## amorphous Ga-Zn oxide (Ga:Zn = 1:2), Zn atom (bonded to 4 O; 3.47 Å from the defect) at an O vacancy holding one H (charge +1; as H on metal; the missing O was bonded to 1 Ga and 3 Zn; nearest metals Ga at 1.8 Å, Zn at 2.0 Å, Zn at 2.3 Å, Zn at 3.1 Å and Ga at 3.4 Å)
r2SCAN results
remark: not checked against measurements; a learned potential made the glass; includes a lasting rearrangement of the glass; without the cell's charged background, about 0.2 eV higher per unit of positive charge; with the core hole its sign may differ
Zn 1s binding energy shift in the initial-state approximation, relative to the Zn mean in the pristine film: 0.01 eV
initial-state zinc 1s core-electron binding energy minus that of the same atom without the defect: 0.05 eV

## amorphous In-Ga-Zn oxide (In:Ga:Zn = 1:3:6), Zn atom (bonded to 4 O; 2.94 Å from the defect) at an O vacancy (charge +2; the missing O was bonded to 1 Ga and 2 Zn; nearest metals Zn at 2.3 Å, Zn at 2.4 Å, Ga at 2.5 Å, Zn at 2.9 Å and Ga at 3.0 Å)
r2SCAN results
remark: not checked against measurements; a learned potential made the glass; without the cell's charged background, about 0.2 eV higher per unit of positive charge; with the core hole its sign may differ
Zn 1s binding energy shift in the initial-state approximation, relative to the Zn mean in the pristine film: -0.05 eV
initial-state zinc 1s core-electron binding energy minus that of the same atom without the defect: 0.04 eV

## amorphous In-Zn oxide (In:Zn = 1:5), Zn atom (bonded to 4 O; 3.93 Å from the defect) at an O vacancy holding one H (charge -1; as H on metal; the missing O was bonded to 4 Zn; nearest metals Zn at 1.7 Å, Zn at 1.8 Å, Zn at 1.9 Å, Zn at 2.1 Å and Zn at 3.2 Å)
r2SCAN results
remark: not checked against measurements; a learned potential made the glass; it may ionize in a larger cell; metals trap two of the electrons, and in HSE06 such forms are almost never as stable as charge +1; without the cell's charged background, about 0.2 eV higher per unit of positive charge; with the core hole its sign may differ
Zn 1s binding energy shift in the initial-state approximation, relative to the Zn mean in the pristine film: -0.20 eV
initial-state zinc 1s core-electron binding energy minus that of the same atom without the defect: 0.02 eV

## amorphous InGaZnO4 of low density (5.24 g/cm³), Zn atom (bonded to 4 O; 2.16 Å from the defect) at an O vacancy with one H 4.2 Å away (charge -1; as H on metal; the missing O was bonded to 2 In and 1 Zn; the metals nearest to the vacant site are In at 1.6 Å, In at 1.8 Å, Zn at 2.2 Å, Zn at 2.6 Å and In at 3.4 Å)
r2SCAN results
remark: not checked against measurements; a learned potential made the glass; metals trap two of the electrons, and in HSE06 such forms are almost never as stable as charge +1; without the cell's charged background, about 0.2 eV higher per unit of positive charge; with the core hole its sign may differ
Zn 1s binding energy shift in the initial-state approximation, relative to the Zn mean in the pristine film: -0.39 eV
initial-state zinc 1s core-electron binding energy minus that of the same atom without the defect: -0.48 eV

## gallium zinc oxide (amorphous, 1 Ga per 5 Zn), Zn atom (bonded to 4 O; 3.23 Å from the defect) at interstitial H (charge -1; as H on metal; nearest metals Zn at 1.6 Å, Ga at 2.6 Å, Zn at 2.7 Å, Zn at 3.0 Å and Ga at 3.0 Å)
r2SCAN results
remark: not checked against measurements; a learned potential made the glass; usually not the lowest form at this charge; includes a lasting rearrangement of the glass; without the cell's charged background, about 0.2 eV higher per unit of positive charge; with the core hole its sign may differ
Zn 1s binding energy shift in the initial-state approximation, relative to the Zn mean in the pristine film: 0.04 eV
initial-state zinc 1s core-electron binding energy minus that of the same atom without the defect: -0.07 eV

## amorphous In-Ga-Zn-O (In:Ga:Zn = 5:1:6), Zn atom (neighbours O at 1.99, 1.99, 2.12 and 2.41 Å; H at 1.69 Å; nearest metal In at 2.97 Å; 1.69 Å from the defect) at interstitial H (charge -1; as H on metal; nearest metals Zn at 1.7 Å, Zn at 1.9 Å, In at 2.3 Å, Zn at 2.5 Å and Zn at 3.1 Å)
r2SCAN results
remark: not checked against measurements; a learned potential made the glass; usually not the lowest form at this charge; includes a lasting rearrangement of the glass; without the cell's charged background, about 0.2 eV higher per unit of positive charge; with the core hole its sign may differ
Zn 1s binding energy shift in the initial-state approximation, relative to the Zn mean in the pristine film: 0.44 eV
initial-state zinc 1s core-electron binding energy minus that of the same atom without the defect: 0.47 eV

## indium zinc oxide (amorphous, 1 In per 2 Zn), Zn atom (bonded to 4 O; 3.19 Å from the defect) at an O vacancy (charge +2; the missing O was bonded to 3 In and 1 Zn; nearest metals In at 2.2 Å, Zn at 2.2 Å, In at 2.5 Å, In at 2.5 Å and Zn at 3.2 Å)
r2SCAN results
remark: not checked against measurements; a learned potential made the glass; includes a lasting rearrangement of the glass; without the cell's charged background, about 0.2 eV higher per unit of positive charge; with the core hole its sign may differ
Zn 1s binding energy shift in the initial-state approximation, relative to the Zn mean in the pristine film: -0.03 eV
initial-state zinc 1s core-electron binding energy minus that of the same atom without the defect: 0.29 eV